Q: What does DD-RSH-CAM give for C7H8N4Te in P21?
A: The calculated band gap Eg is 3.5 eV.

Q: What does HSE06 hybrid DFT give for rhombohedral InO3Sc in #148?
A: The calculated direct band gap is 4.614 eV.

Q: What does rVV10 give for trigonal STaTe3Zr in #156 (+3% (0001) biaxial strain, out-of-plane dimension fixed)?
A: The calculated band gap Eg is 0.0 eV.

Task: estimate the PET-OMat-S (machine-learned potential) result for tetragonal C6TiW3Zr2 in #99.
Answer: mean atomic volume 11 Å3/atom

Task: estimate the GW (G₀W₀@r²SCAN) result for rhombohedral ordered Mg0.8Zn0.2S in #160 (+1.5% strain along [11-20], no Poisson relaxation).
Answer: calculated band gap Eg 4.4 eV

Q: What does PET-OMat-S (machine-learned potential) give for tetragonal LaPdSn2 in #129?
A: The mean atomic volume is 26 Å3/atom.

Q: What does TM give for monoclinic B2OTi3 in #12 (remark: doubtful: it includes the strain energy of another functional's geometry)?
A: The ΔHf is -1.3 eV atom⁻¹.

Task: estimate the r²SCAN+SOC result for In4AgAl3 in P4/mmm.
Answer: density of states within about 0.2 eV of the Fermi energy 0.367 states/eV per atom

Q: What does RS-DDH give for monoclinic O6P4S in #14 (under 3 GPa pressure)?
A: The calculated band gap Eg is 4.7 eV.

Task: estimate the optB88-vdW result for monoclinic C4SiTa2Zr4 in #12 (under 2 GPa pressure).
Answer: density of states within about 0.4 eV of the Fermi energy 0.334 states/eV per atom

Task: estimate the rev-vdW-DF2 result for monoclinic C26H10F4S4 in #14 (under 1.5 GPa pressure) (remark: doubtful: the k-points may have missed a band edge, or a crossing of bands).
Answer: directional harmonic mean hole mass ⟨1/mh*⟩⁻¹ 4.573 m₀

Q: What does DFT (PBEsol) give for cubic CaNa3S4Y in #215?
A: The mean atomic volume is 27 Å3/atom.